Sr8Sn2Ge (#12) by r²SCAN -> free-carrier plasma frequency 1.39 eV, Fermi velocity vF (rms) 2.97 ×10⁵ m/s, ρλ 82.5 ×10⁻¹⁶ Ω m², lowest free-carrier plasma energy 1.26 eV, maximum plasma frequency 1.55 eV, resistivity–mean free path product along the best axis 66.8 ×10⁻¹⁶ Ω m²
Hf2CuIn (#123) by r²SCAN -> free-carrier plasma frequency 3.64 eV, Fermi velocity vF (rms) 3.98 ×10⁵ m/s, ρλ 16.3 ×10⁻¹⁶ Ω m², lowest free-carrier plasma energy 3.27 eV, maximum plasma frequency 3.81 eV, resistivity–mean free path product along the best axis 13.7 ×10⁻¹⁶ Ω m²
HoOsB2 (#62) by r²SCAN -> free-carrier plasma frequency 1.88 eV, Fermi velocity vF (rms) 2.17 ×10⁵ m/s, ρλ 32.5 ×10⁻¹⁶ Ω m², lowest free-carrier plasma energy 1.70 eV, maximum plasma frequency 2.06 eV, resistivity–mean free path product along the best axis 28.7 ×10⁻¹⁶ Ω m²
K3Sb2 (C2/c) by r2SCAN+rVV10 -> free-carrier plasma frequency 1.50 eV, Fermi velocity vF (rms) 2.08 ×10⁵ m/s, ρλ 48.6 ×10⁻¹⁶ Ω m², lowest free-carrier plasma energy 1.29 eV, maximum plasma frequency 1.71 eV, resistivity–mean free path product along the best axis 39.5 ×10⁻¹⁶ Ω m²
Ba2Pt3CuGa4 (#115) by r²SCAN -> free-carrier plasma frequency 4.19 eV, Fermi velocity vF (rms) 5.34 ×10⁵ m/s, ρλ 15.5 ×10⁻¹⁶ Ω m², lowest free-carrier plasma energy 2.77 eV, maximum plasma frequency 4.74 eV, resistivity–mean free path product along the best axis 12.0 ×10⁻¹⁶ Ω m²
Ca2Cu4Ga3 (Cmce) by r²SCAN -> free-carrier plasma frequency 4.66 eV, Fermi velocity vF (rms) 6.26 ×10⁵ m/s, ρλ 15.0 ×10⁻¹⁶ Ω m², lowest free-carrier plasma energy 4.60 eV, maximum plasma frequency 4.75 eV, resistivity–mean free path product along the best axis 14.5 ×10⁻¹⁶ Ω m²
YGaSi (#109) by r²SCAN -> free-carrier plasma frequency 2.17 eV, Fermi velocity vF (rms) 4.87 ×10⁵ m/s, ρλ 56.0 ×10⁻¹⁶ Ω m², lowest free-carrier plasma energy 2.04 eV, maximum plasma frequency 2.24 eV, resistivity–mean free path product along the best axis 51.4 ×10⁻¹⁶ Ω m²
Sc4PTeSe2 (#10) by r²SCAN -> free-carrier plasma frequency 3.41 eV, Fermi velocity vF (rms) 4.49 ×10⁵ m/s, ρλ 20.2 ×10⁻¹⁶ Ω m², lowest free-carrier plasma energy 2.54 eV, maximum plasma frequency 3.81 eV, resistivity–mean free path product along the best axis 16.4 ×10⁻¹⁶ Ω m²
Rh5IrZn4 (#123) by r²SCAN -> free-carrier plasma frequency 5.07 eV, Fermi velocity vF (rms) 5.15 ×10⁵ m/s, ρλ 10.6 ×10⁻¹⁶ Ω m², lowest free-carrier plasma energy 3.16 eV, maximum plasma frequency 5.80 eV, resistivity–mean free path product along the best axis 7.95 ×10⁻¹⁶ Ω m²
Hf2NiB2 (#65) by r²SCAN -> free-carrier plasma frequency 3.85 eV, Fermi velocity vF (rms) 4.12 ×10⁵ m/s, ρλ 14.5 ×10⁻¹⁶ Ω m², lowest free-carrier plasma energy 2.23 eV, maximum plasma frequency 4.81 eV, resistivity–mean free path product along the best axis 9.72 ×10⁻¹⁶ Ω m²
Ca5InGa2 (#140) by r²SCAN -> free-carrier plasma frequency 2.27 eV, Fermi velocity vF (rms) 3.30 ×10⁵ m/s, ρλ 33.6 ×10⁻¹⁶ Ω m², lowest free-carrier plasma energy 2.12 eV, maximum plasma frequency 2.55 eV, resistivity–mean free path product along the best axis 28.9 ×10⁻¹⁶ Ω m²
Sr2LaZn9 (#166) by r²SCAN -> free-carrier plasma frequency 4.12 eV, Fermi velocity vF (rms) 5.31 ×10⁵ m/s, ρλ 16.3 ×10⁻¹⁶ Ω m², lowest free-carrier plasma energy 3.69 eV, maximum plasma frequency 4.32 eV, resistivity–mean free path product along the best axis 15.2 ×10⁻¹⁶ Ω m²